Calculated properties

Q: What does r2SCAN+D3(BJ) give for Zn4MgSTe4 (space group I-4, No. 82)?
A: The static k value is 9.6.

Task: estimate the PBEsol result for Ag2CaSnCl6 (space group R3).
Answer: static k value 13.3

Q: What does r2SCAN give for Zn2CdSSe2 (space group Cm, No. 8)?
A: The static k value is 9.6.

Task: estimate the r2SCAN result for sodium tellurate (Na2TeO4) (space group I4/mmm, No. 139).
Answer: static k value 37.4

Task: estimate the r2SCAN+D3(BJ) result for TiGeSi2O8 (space group Immm).
Answer: static k value 19.3

Experimentally, LiCl (Fm-3m) has a static permittivity of 12 (table mostly at 300 K).
Q: What does r2SCAN+D3(BJ)-ATM give for LiCl (space group P63/mmc)?
A: The static k value is 14.2.

Task: estimate the r2SCAN result for In2SiS (space group I-42d) (remark: doubtful).
Answer: static k value 14.8

Task: estimate the PBEsol result for brownmillerite In2Sr2O5 (uniaxially strained by +0.8% along [100]) (remark: doubtful).
Answer: static k value 14.1

Q: What does r2SCAN+D3(BJ) give for Na2FrAsO4 (space group I-42m, No. 121)?
A: The static k value is 6.6.

Q: What does AM05 give for BeBaSbH (space group P3m1, No. 156)?
A: The static k value is 14.5.

Task: estimate the PBEsol result for Li3PTeSe3 (space group Cm, No. 8) (ε_biax = +1.5% in the (100) plane).
Answer: static k value 10.3

Task: estimate the r2SCAN result for LuHfSbO6 (space group P312) (on the lattice of LaHfSbO6).
Answer: static k value 31.4